SrCaIr2 in Amm2 / r2SCAN / reflectivity for light of wavelength 450 nm: 39 % / reflectivity for light of wavelength 550 nm: 39 % / reflectivity for light of wavelength 633 nm: 35 % / reflectivity for light of wavelength 650 nm: 35 %
Y2Au2Al intermetallic in P4/mbm / r2SCAN / reflectivity for light of wavelength 450 nm: 46 % / reflectivity for light of wavelength 550 nm: 50 % / reflectivity for light of wavelength 633 nm: 68 % / reflectivity for light of wavelength 650 nm: 69 %
barium yttrium oxide Ba5YO6 in C2/m / r2SCAN / reflectivity for light of wavelength 450 nm: 8 % / reflectivity for light of wavelength 550 nm: 4 % / reflectivity for light of wavelength 633 nm: 2 % / reflectivity for light of wavelength 650 nm: 2 %
SrPt2In2 intermetallic in P21/m / r2SCAN / reflectivity for light of wavelength 450 nm: 53 % / reflectivity for light of wavelength 550 nm: 65 % / reflectivity for light of wavelength 633 nm: 67 % / reflectivity for light of wavelength 650 nm: 67 %
BaPdAuAl2 intermetallic in P4/nmm / r2SCAN / reflectivity for light of wavelength 450 nm: 60 % / reflectivity for light of wavelength 550 nm: 63 % / reflectivity for light of wavelength 633 nm: 68 % / reflectivity for light of wavelength 650 nm: 68 %
barium gold aluminum silicide Ba2Au4AlSi3 in P-4m2 / r2SCAN / reflectivity for light of wavelength 450 nm: 48 % / reflectivity for light of wavelength 550 nm: 48 % / reflectivity for light of wavelength 633 nm: 54 % / reflectivity for light of wavelength 650 nm: 54 %
YCoB in P4/nmm / r2SCAN+rVV10 / reflectivity for light of wavelength 450 nm: 45 % / reflectivity for light of wavelength 550 nm: 47 % / reflectivity for light of wavelength 633 nm: 48 % / reflectivity for light of wavelength 650 nm: 49 %
LaPdSb in P63/mmc / r2SCAN+rVV10 / reflectivity for light of wavelength 450 nm: 39 % / reflectivity for light of wavelength 550 nm: 43 % / reflectivity for light of wavelength 633 nm: 51 % / reflectivity for light of wavelength 650 nm: 52 %
Y3Mg3PdCuGa in P-6 / r2SCAN / reflectivity for light of wavelength 450 nm: 59 % / reflectivity for light of wavelength 550 nm: 67 % / reflectivity for light of wavelength 633 nm: 57 % / reflectivity for light of wavelength 650 nm: 57 %
HoFeSi in P4/nmm / r2SCAN / reflectivity for light of wavelength 450 nm: 40 % / reflectivity for light of wavelength 550 nm: 41 % / reflectivity for light of wavelength 633 nm: 48 % / reflectivity for light of wavelength 650 nm: 49 %
Sc3RhCu2 intermetallic in P-3m1 / r2SCAN / reflectivity for light of wavelength 450 nm: 31 % / reflectivity for light of wavelength 550 nm: 40 % / reflectivity for light of wavelength 633 nm: 47 % / reflectivity for light of wavelength 650 nm: 50 %
Pd4Ag3Bi intermetallic in I4/mmm / r2SCAN / reflectivity for light of wavelength 450 nm: 57 % / reflectivity for light of wavelength 550 nm: 57 % / reflectivity for light of wavelength 633 nm: 60 % / reflectivity for light of wavelength 650 nm: 61 %
BaPdZn2 in R-3m / r2SCAN / reflectivity for light of wavelength 450 nm: 44 % / reflectivity for light of wavelength 550 nm: 59 % / reflectivity for light of wavelength 633 nm: 61 % / reflectivity for light of wavelength 650 nm: 62 %
YScMg4Zn2 intermetallic in P-4m2 / r2SCAN / reflectivity for light of wavelength 450 nm: 53 % / reflectivity for light of wavelength 550 nm: 53 % / reflectivity for light of wavelength 633 nm: 54 % / reflectivity for light of wavelength 650 nm: 55 %
Ti3GaN in P4/mbm / r2SCAN / reflectivity for light of wavelength 450 nm: 48 % / reflectivity for light of wavelength 550 nm: 51 % / reflectivity for light of wavelength 633 nm: 54 % / reflectivity for light of wavelength 650 nm: 54 %
Ta4Nb4Au in I4/mmm / r2SCAN / reflectivity for light of wavelength 450 nm: 53 % / reflectivity for light of wavelength 550 nm: 59 % / reflectivity for light of wavelength 633 nm: 62 % / reflectivity for light of wavelength 650 nm: 63 %
copper gallium telluride Cu3GaTe4 in R3m / r2SCAN+rVV10 / reflectivity for light of wavelength 450 nm: 23 % / reflectivity for light of wavelength 550 nm: 16 % / reflectivity for light of wavelength 633 nm: 24 % / reflectivity for light of wavelength 650 nm: 27 %
PdCu5Zn4 intermetallic in C2/m / r2SCAN / reflectivity for light of wavelength 450 nm: 51 % / reflectivity for light of wavelength 550 nm: 65 % / reflectivity for light of wavelength 633 nm: 80 % / reflectivity for light of wavelength 650 nm: 82 %
Ti5Ta5Ge6 in Amm2 / r2SCAN / reflectivity for light of wavelength 450 nm: 48 % / reflectivity for light of wavelength 550 nm: 51 % / reflectivity for light of wavelength 633 nm: 52 % / reflectivity for light of wavelength 650 nm: 52 %
calcium scandium aluminum oxide Ca2ScAlO in P4/mmm / r2SCAN / reflectivity for light of wavelength 450 nm: 45 % / reflectivity for light of wavelength 550 nm: 51 % / reflectivity for light of wavelength 633 nm: 55 % / reflectivity for light of wavelength 650 nm: 55 %
Ba3Ni7Al2 in R-3m / r2SCAN / reflectivity for light of wavelength 450 nm: 50 % / reflectivity for light of wavelength 550 nm: 51 % / reflectivity for light of wavelength 633 nm: 57 % / reflectivity for light of wavelength 650 nm: 58 %
Ca2MgCu4Ga3 intermetallic in P-4m2 / r2SCAN / reflectivity for light of wavelength 450 nm: 63 % / reflectivity for light of wavelength 550 nm: 75 % / reflectivity for light of wavelength 633 nm: 74 % / reflectivity for light of wavelength 650 nm: 76 %
cobalt nitride Co8N in Fm-3m / r2SCAN / reflectivity for light of wavelength 450 nm: 51 % / reflectivity for light of wavelength 550 nm: 60 % / reflectivity for light of wavelength 633 nm: 61 % / reflectivity for light of wavelength 650 nm: 62 %
NbCuGaAl in Pmmm / r2SCAN / reflectivity for light of wavelength 450 nm: 45 % / reflectivity for light of wavelength 550 nm: 45 % / reflectivity for light of wavelength 633 nm: 45 % / reflectivity for light of wavelength 650 nm: 45 %